Calculated properties

According to r2SCAN meta-GGA, Pd2Pt3Sb2 (C2/m) has an interband ε_2 at 0.5 eV of 92, an interband ε_2 at 0.75 eV of 60, an interband ε_2 at 1 eV of 43, an interband ε_2 at 1.25 eV of 30, an interband ε_2 at 1.5 eV of 24 and an interband ε_2 at 2 eV of 18.
According to r2SCAN meta-GGA, Y2ScGa (P4/mmm) has an interband ε_2 at 3 eV of 13 and an interband ε_2 at 5 eV of 4.9.